Simulation summary

optB86b-vdW gives a bilayer of GaSe-type Ga2SSe (S-Ga-Ga-Se from the bottom) in AbbA AbbA stacking (sites lettered from the bottom, anions in capitals) (remark: not checked against measurements; sensitive to the choice of valence shells) a stacking energy relative to AbbA BccB of 68.63 meV per unit cell and an interlayer separation measured between the facing planes of atoms of 3.790 Å. r2SCAN+rVV10 predicts that a bilayer of GaSe-type In2SSe (S-In-In-Se from the bottom) with its upper layer shifted 5/12 of the cell's long diagonal from AbbA AbbA stacking (sites lettered from the bottom, anions in capitals, AbbA BccB is at 1/3) (remark: not checked against measurements) has a stacking energy relative to AbbA BccB of 10.98 meV per unit cell, an interlayer separation measured between the facing planes of atoms of 3.144 Å and an electrostatic potential of the top vacuum region relative to the bottom one of 329.8 mV.